Compound	System	Method	Remark	Result
gaseous V(NEtMe)3	name: tris(ethylmethylamido)vanadium	ωB97M-V//ωB97X-D3(BJ)	-	V 3d character of the added electron's orbital in the geometry-optimised anion 79 %; V 4s character of the added electron's orbital in the geometry-optimised anion 17 %; root-mean-square (RMS) radius of the orbital occupied by the extra electron in the geometry-optimized anion 1.4 angstrom
low-density amorphous InGaZnO4 (4.75 g/cm³)	In atom (neighbours O at 2.04, 2.06, 2.13, 2.18 and 2.31 Å; nearest metal Ga at 2.92 Å; 4.5 Å from the defect) at an O vacancy (charge +1; the missing O was bonded to 1 In and 3 Zn; nearest metals In at 2.1 Å, Zn at 2.1 Å, Zn at 2.4 Å, Zn at 3.0 Å and Zn at 3.1 Å)	DFT-r2SCAN	a learned potential made the glass; it may ionize in a larger cell; this form is never the stable one in HSE06	local s spin magnetization inside the PAW sphere 0.008 electrons; p-electron spin moment of the atom within its PAW sphere 0.003 electrons; spin-up minus spin-down d occupation in the atom's PAW sphere 0.000 electrons
the gas-phase dissociative ionization e⁻ + Hf(EtCp) → Hf⁺ + EtCp + 2 e⁻	-	B2GP-PLYP-D3(BJ)//ωB97X-D3(BJ)	not checked against measurements; spin-contaminated; an atom's spin-orbit lowering may be too small	0 K thermochemical threshold energy 10.78 eV
bond-cleaving attack of HF, accompanied by AcOH, on the Si–N bond of the Si3N4 cluster model Si(NH2)3-N(SiH3)2 in water	3 more waters included explicitly, 1 mol dm⁻³ etchant with its components already associated, proceeds associatively, not by the lowest path found	r2SCAN-D4/SMD//B3LYP-D4	this method missed its lab check; ωB97M-V's Si-N barriers are far below those from measured etch rates	Gibbs free energy of activation ΔG‡ at 25 °C for the greatest climb from the reactants or any previously reached minimum 83.2 kJ mol⁻¹
amorphous 10:1:1 indium-gallium-zinc oxide	O atom (bonded to 3 In and 1 Zn; 2.55 Å from the defect) at interstitial H (charge -1; as H on metal; nearest metals In at 1.9 Å, In at 1.9 Å, In at 2.4 Å, Zn at 2.7 Å and In at 3.0 Å)	DFT-r2SCAN	not checked against measurements; a learned potential made the glass; usually not the lowest form at this charge; without the cell's charged background, about 0.2 eV higher per unit of positive charge; with the core hole its sign may differ	O 1s BE shift (initial state only) vs. mean O BE of the defect-free film 0.39 eV; change in the atom's initial-state O 1s binding energy on introducing the defect 0.08 eV
methylated amorphous SiO2 (a model of SiOCH), with 2.8 Si-CH3 and 1.4 OH per nm²	reaction O-H* + Ru(PhEt)(Et-chd) → O-Ru(PhEt)(Et-chd·H)* (Ru(PhEt)(Et-chd) = (1-ethyl-1,4-cyclohexadiene)(ethylbenzene)ruthenium) at a full inhibitor layer of acetic acid (bound by AcOH + OH* → C2H3O2* + H2O; 0.7 per nm²), 1.45 nm² cell, gas at 10 Pa	transition-state theory on r2SCAN+rVV10	not checked against measurements; crowded by its periodic images; one patch of a glass that a learned potential made; the slab may have a lower form; with estimated vibrations	Arrhenius activation energy of the surface reaction starting from the adsorbed state at 250 °C 1.88 eV; log10 of the attempt frequency for reaction from the adsorbed state in s⁻¹ at 250 °C 12.6; log10 k_fwd (k_fwd in s⁻¹, adsorbed reactant) at 250 °C -5.5; log10(forward TOF / s⁻¹) at 250 °C, without the back reaction -14.0
bare W(110)	reaction Hf(NMe2)4 → C8H23HfN4* + H* (by C-H scission; Hf(NMe2)4 = tetrakis(dimethylamido)hafnium) at a full inhibitor layer of trimethoxy(propyl)silane (bound by Si(nPr)(OMe)3 → SiC5H13O2* + CH2O* + ½ H2; 2.0 per nm²), less one molecule per cell,, 1.48 nm² cell	r2SCAN+rVV10	not checked against measurements; the reference layer relaxed to a lower form	energy of the transition state with respect to the separated reactants -1.58 eV; ΔE‡ (from the adsorbed state) 0.39 eV; ΔE_TS, inhibited minus uninhibited surface, each at its best site 2.04 eV; energy of the adsorbed products relative to the separated reactants -3.08 eV
CH3NHC_ad → CH2NHC_ad + H_ad on δ-Ni2Si (100) (Ni-terminated, axes b < a < c)	-	harmonic transition-state theory on optB88-vdW//rev-vdW-DF2	the same calculation in rev-vdW-DF2 missed its lab check on barriers	base-10 logarithm of the forward reaction rate constant in s⁻¹ at 200 °C 3.0; base-10 logarithm of the forward reaction rate constant in s⁻¹ at 300 °C 4.7; base-10 logarithm of the forward reaction rate constant in s⁻¹ at 400 °C 5.9; log10 of the reverse rate constant in s⁻¹ at 300 °C, per site at unit coverages 10.0
vapor-phase NH3 addition to WOF4 producing W(NH2)(OH)F4	-	ωB97X-D3(BJ)	-	entropy of reaction at 298 K and 1 bar -143.7 J/(mol K); zero-point vibrational energy contribution to the heat of reaction 7.3 kJ mol⁻¹
cubic diamond (carbon)	substitutional H dopant (H_C), 1 × 10²⁰ defects per cm³ in the -1 charge state, 2 unpaired spins each, hydrogen displaced from the lattice site on relaxation, excluding scattering by free carriers	r2SCAN + T-matrix and Boltzmann transport	this method missed its lab check on dopants that give free carriers; leaves out scattering by the defect's spin or reorientation	average phonon-defect scattering rate at 4 THz 0.38 ns⁻¹; average phonon-defect scattering rate at 6 THz 2.0 ns⁻¹; average phonon-defect scattering rate at 8 THz 7.2 ns⁻¹; average phonon-defect scattering rate at 12 THz 59 ns⁻¹; average phonon-defect scattering rate at 16 THz 170 ns⁻¹; average phonon-defect scattering rate at 24 THz 110 ns⁻¹
C2H6 adsorbed on bare Ir(111)	coverage 0.98 per nm², intact	rev-vdW-DF2	the same calculation in r2SCAN+rVV10 missed its lab check	adsorption energy (negative if bound) -0.26 eV
bare Ag(111) substrate	ordered monolayer of the carboxylic acid C19H38O2 (R-COOH → RCOO* + ½ H2, R = octadecyl), areal density 4.63 nm⁻², 1-molecule supercell	r2SCAN+rVV10 on rev-vdW-DF2 geometries	not checked against measurements	reaction energy per molecule relative to the uncoated surface and gas-phase molecules (negative = favorable) -1.91 eV; work function of the bare surface 4.53 eV